Calculated properties

| compound | symmetry | case | method | remark | formation energy [eV] |
|---|---|---|---|---|---|
| X2-scandium monosilicate | - | neutral native Si interstitial (Si_i), 32 atoms per supercell, pure elements as reference | LAK | doubtful: it includes the strain energy of another functional's geometry | 5.7 |
| AlPt4La2Ge3 | P-4m2 | neutral Pt vacancy (V_Pt) (site 3 of 3), 30 atoms per supercell, pure elements as reference | PET-OMat-S (machine-learned potential) | - | 2.5 |
| AuPd3YB | P-31m | neutral Pd on the Y site (Pd_Y) (18-fold site), 36 atoms per supercell, pure elements as reference | r2SCAN+SOC | doubtful: it includes the strain energy of another functional's geometry | 2.5 |
| AlCoV2 | I4/mmm | neutral vanadium on the Al site, 32 atoms per supercell, pure elements as reference | LDA | doubtful: it includes the strain energy of another functional's geometry | 1.0 |
| TaSnTiS6 | Cm | neutral S vacancy (V_S) (next to 1 Ta and 2 Ti), 27 atoms per supercell, pure elements as reference | SevenNet-0 (machine-learned potential) | doubtful: it includes the strain energy of another functional's geometry | 2.0 |
| AlAu4ScMg2 | R-3m | neutral Au on the Al site (Au_Al), 32 atoms per supercell, pure elements as reference | HSE06 | doubtful: it includes the strain energy of another functional's geometry | 0.4 |
| ZnGa2GeO6 | P-3m1 | neutral Ga-on-Zn antisite, 40-atom cell, from the pure elements | PBEsol | - | -1.2 |
| gallium orthotantalate | Pnc2 | neutral Ga vacancy (V_Ga), 24 atoms per supercell, pure elements as reference | r2SCAN+D3(BJ)-ATM | - | 10.0 |
| Ni9Co2Rh | P4/mmm | neutral Co on the Rh site (Co_Rh), 48 atoms per supercell, pure elements as reference | r²SCAN | - | 0.0 |
| VMn2Zn | P4/mmm | neutral V-on-Zn antisite, 32-atom cell, from the pure elements | MACE-MPA-0 (machine-learned potential) | - | -0.5 |
| In4Ga3AlP8 | Pm | neutral P vacancy (site 4 of 8), 32-atom cell, from the pure elements | HSE06 | doubtful: it includes the strain energy of another functional's geometry | 2.9 |
| ReMo2NbS8 | Imm2 | neutral S vacancy (V_S) (site 4 of 4), 24 atoms per supercell, pure elements as reference | r²SCAN | doubtful: it includes the strain energy of another functional's geometry | 2.9 |
| ordered Ta0.5Nb1.5C | Pmn21 | neutral Nb on the Ta site (Nb_Ta), 24 atoms per supercell, pure elements as reference | r2SCAN+SOC | - | 0.2 |
| LiF2H | R-3m | neutral Li vacancy (V_Li), 32 atoms per supercell, pure elements as reference | r²SCAN | - | 8.0 |
| Co5NiCu2 | Pmm2 | neutral Co vacancy (next to 8 Co and 4 Cu), 32-atom cell, from the pure elements | r²SCAN | - | 1.4 |
| ordered Zr0.2Ti0.8Se2 | P-3m1 | neutral native Se interstitial (Se_i), 45 atoms per supercell, pure elements as reference | r2SCAN+D3(BJ) | - | 1.8 |